Computed values

Calculations on a nitrogen-for-carbon substitution complexed with a phosphorus-for-carbon substitution (NC–PC) in 4H-SiC (4H polytype, charge +1, spin 1/2, on the hexagonal site of C and the hexagonal site of C, about C1 symmetry, nucleus: C with 4 Si at 1.87 to 1.89 Å, 3.26 Å from the atom with the most spin) with PBEsol on HSE06 geometries (remark: sensitive to the k-mesh; rough, as it's sensitive to the k-mesh) yield a ¹³C Fermi contact term a of 23.6 MHz and a ¹³C anisotropic hyperfine parameter b (A∥ = a + 2b) of 1.49 MHz.